DFT results

C10H10Au2Cl2N2Se2 in P-1, no. 2
functional: r2SCAN+D3(BJ)
orientationally averaged effective hole mass (harmonic average): 3.345 m_0

Mo2RuTaW2 in I4/mmm, no. 139
functional: rMS-RPBEl
density of electronic states g(E) within roughly 0.4 eV on either side of the Fermi level: 0.944 states/eV per atom